Calculated properties

HSE06 run on YIr₃AlB [P6₃/mmc, No. 194] finished: computed Eg = 0.00 eV
HISS run on PdGaAl [I4mm, No. 107] finished: computed Eg = 0.00 eV